First-principles data

Fe2PBr [R-3m] | DFT-PBE | avg. Fermi velocity vF: 1.297 10⁵ m/s | max. atomic spin moment ms: 1.181 Bohr magnetons
VSe2 [P-3m1] | DFT (LDA) (remark: not the ground state; doubtful) | avg. Fermi velocity vF: 3.116 10⁵ m/s
intermetallic VMn [Pm-3m] | DFT-PBEsol | avg. Fermi velocity vF: 5.321 10⁵ m/s | isotropic shear modulus μ (Hill approximation): 126.9 GPa | Hill-averaged Young's modulus: 328.6 GPa | single-crystal elastic constant C11: 536.5 GPa | single-crystal elastic constant C12: 132.5 GPa | single-crystal elastic constant C44: 92.09 GPa
intermetallic NiIn3 [P4/mmm] | DFT-PBE | avg. Fermi velocity vF: 7.306 10⁵ m/s | isotropic shear modulus μ (Hill approximation): 10.38 GPa | Hill-averaged Young's modulus: 29.11 GPa | single-crystal elastic constant C11: 78.11 GPa | single-crystal elastic constant C12: 49.28 GPa | single-crystal elastic constant C13: 30.90 GPa
NiAs-type PtBi [P63/mmc] | DFT-PBEsol | avg. Fermi velocity vF: 8.737 10⁵ m/s | isotropic shear modulus μ (Hill approximation): 32.97 GPa | Hill-averaged Young's modulus: 90.83 GPa | single-crystal elastic constant C11: 155.8 GPa | single-crystal elastic constant C12: 111.4 GPa | single-crystal elastic constant C13: 88.49 GPa
PtCoO2 delafossite, +2% uniaxial strain along [0001] | DFT-PBE | avg. Fermi velocity vF: 5.543 10⁵ m/s
intermetallic NiAg [Cmmm] | DFT-PBEsol | avg. Fermi velocity vF: 2.990 10⁵ m/s | max. atomic spin moment ms: 0.219 Bohr magnetons
tin copper oxide (SnCuO2) [P4mm] | PBE+D3(BJ) | avg. Fermi velocity vF: 3.530 10⁵ m/s
hcp Co [P63/mmc] | DFT-r2SCAN (remark: doubtful) | avg. Fermi velocity vF: 3.623 10⁵ m/s
intermetallic Pt3Ag [Cmmm] | DFT-PBEsol (remark: doubtful) | avg. Fermi velocity vF: 4.587 10⁵ m/s
alpha-Zr [P63/mmc], -3% biaxial strain in the (10-10) plane | DFT-PBE (remark: doubtful) | avg. Fermi velocity vF: 2.877 10⁵ m/s
HfTiSi2 [Cmmm] | DFT (LDA) (remark: doubtful) | avg. Fermi velocity vF: 4.306 10⁵ m/s
hafnium molybdenum nitride (HfMoN2) [P-3m1], -2% biaxial strain in the (10-10) plane | PW91 (remark: doubtful) | avg. Fermi velocity vF: 3.347 10⁵ m/s
tantalum niobium carbide (TaNbC2) [P4/mmm] | DFT-PBEsol (remark: doubtful) | avg. Fermi velocity vF: 8.659 10⁵ m/s
L10 NiCu [P4/mmm], +4.5% biaxial strain in the (100) plane | DFT-r2SCAN | avg. Fermi velocity vF: 3.051 10⁵ m/s | strain energy per atom: 43.59 meV/atom | average in-plane stress (tensile positive): 13.38 GPa
AuCu3-type LaBi3 | DFT-r2SCAN (remark: doubtful) | avg. Fermi velocity vF: 8.480 10⁵ m/s
intermetallic Hg2Bi [P6/mmm] | LAK | avg. Fermi velocity vF: 9.248 10⁵ m/s
CdFeOS [R3m], -1% uniaxial strain along [0001] | DFT-PBEsol | avg. Fermi velocity vF: 1.828 10⁵ m/s | spin polarization near the Fermi level: -56.09 % | max. atomic spin moment ms: 3.282 Bohr magnetons | strain energy per atom: 0.211 meV/atom | uniaxial stress σ (positive in tension): -0.677 GPa
intermetallic RuRh [Pm-3m] | DFT-PBE | avg. Fermi velocity vF: 3.397 10⁵ m/s | spin polarization near the Fermi level: -35.91 % | max. atomic spin moment ms: 0.572 Bohr magnetons | ΔE (vs. P2/m phase): 512.3 meV/atom
InGaNSb [R3m], +2.4% biaxial strain in the (10-10) plane, other dimensions held | DFT-PBE (remark: doubtful) | avg. Fermi velocity vF: 4.075 10⁵ m/s | strain energy per atom: 10.20 meV/atom
intermetallic Li2CdPd [Fm-3m] | DFT-PBEsol (remark: doubtful) | avg. Fermi velocity vF: 8.809 10⁵ m/s
Hg2PCl [P3m1] | DFT-PBEsol (remark: doubtful) | avg. Fermi velocity vF: 3.791 10⁵ m/s
AgIn [P3m1], +0.8% uniaxial strain along [0001] | revPBE | avg. Fermi velocity vF: 9.357 10⁵ m/s
Sn2GeSi [R3m], -3% uniaxial strain along [0001], other dimensions held | DFT-PBEsol (remark: doubtful) | avg. Fermi velocity vF: 4.447 10⁵ m/s
intermetallic LiGa3 [Pm-3m], on the lattice of LiAl3 | PBEsol+D3(BJ) (remark: doubtful) | avg. Fermi velocity vF: 13.17 10⁵ m/s
Mg [Im-3m] | rev-vdW-DF2 (remark: doubtful) | avg. Fermi velocity vF: 12.80 10⁵ m/s
Se [C2/m] | WC | avg. Fermi velocity vF: 5.812 10⁵ m/s
hcp Ag [P63/mmc], -3% biaxial strain in the (0001) plane, other dimensions held | DFT-PBE | avg. Fermi velocity vF: 13.16 10⁵ m/s | average in-plane stress (tensile positive): -7.837 GPa
Al2Cu [P4/mmm] | LDA (VWN) (remark: doubtful) | avg. Fermi velocity vF: 9.966 10⁵ m/s
lithium carbide (LiC) [P63/mmc] | WC | avg. Fermi velocity vF: 4.535 10⁵ m/s
intermetallic NiSc [Pm-3m], +1.5% biaxial strain in the (001) plane | DFT (LDA) | avg. Fermi velocity vF: 6.134 10⁵ m/s | strain energy per atom: 3.671 meV/atom | average in-plane stress (tensile positive): 2.748 GPa
Ag3P [Pmm2] | DFT-r2SCAN (remark: doubtful) | avg. Fermi velocity vF: 8.039 10⁵ m/s